Simulation summary

vdW-DF-cx predicts that Zr at the Y position (ZrY) in YPdZn₄ in F-43m (site fraction 1/4) (remark: doubtful: it includes the strain energy of another functional's geometry) has a substitution energy of 0.87 eV. HSE06 gives Li at the Ag position (LiAg) (site 2 of 4) in Ag₄Al₇ in P1 (site fraction 1/12) a substitution energy of -0.52 eV. OFR2 predicts that In at the Al position (InAl) in ZrRhAl₂ in P4/mmm (site fraction 1/16) (remark: doubtful: it includes the strain energy of another functional's geometry) has a substitution energy of 0.99 eV. r2SCAN+rVV10 gives C at the N position (CN) (site 2 of 4) in InGa₃Al₂N₆ in Pmm2 (site fraction 1/12) (remark: doubtful: it includes the strain energy of another functional's geometry) a substitution energy of 4.07 eV. r2SCAN+D3(BJ) predicts that Cl at the Se position (ClSe) (site 1 of 5) in Hf₂Pt₃Se₅Te₅ in Cm (site fraction 1/10) has a substitution energy of 0.06 eV. HSE06 gives Sn at the Mg position (SnMg) in Ba₂MgRuO₆ in Fm-3m (site fraction 1/4) (remark: not the ground state; doubtful: the run may have ended in a false, metastable or unconverged electronic or spin state) a substitution energy of -0.94 eV. PET-MAD-S 1.6 (machine-learned potential) gives Se at the Cl position (SeCl) in Ba₃SiCl₂ in Immm (site fraction 1/10) a substitution energy of 0.14 eV. r2SCAN gives C at the N position (C_N) (next to 3 Mo and 3 V) in TiVMo₂N₄ in P-6m2 (site fraction 1/16) a substitution energy of 1.41 eV.